First-principles data

r²SCAN+rVV10 gives a Hf atom (bonded to 4 F, and to 2 Co of the surface) of intact adsorbed HfF4 on bare Co(0001) (coverage 1.19 per nm²) a shortest Hf–F bond of 1.88 Å, a longest Hf–F bond of 2.01 Å, a shortest Hf–Co_surf bond distance of 2.93 Å, a max. Hf-Co bond length (adsorbate-substrate) of 2.95 Å and a height above the topmost non-hydrogen atom of the adsorbate-free surface of 2.6 Å.